{"compound": "K3NaTeSeO6", "space_group": "P3", "method": "LDA", "remark": "doubtful: it includes the strain energy of another functional's geometry", "energy of mixing from K3NaTe2O6 and K3NaSe2O6 in the P-3 structure [meV/atom]": 1.942}